r2SCAN-L predicts that UKCsBr6 [F-43m, No. 216] (remark: doubtful) has a spin polarisation in the vicinity of the Fermi level of 100 %. MGGAC predicts that AgEuSF [P4/nmm, No. 129] has a spin polarisation in the vicinity of the Fermi level of 98.05 % and a maximum local spin moment of 6.553 μ_B.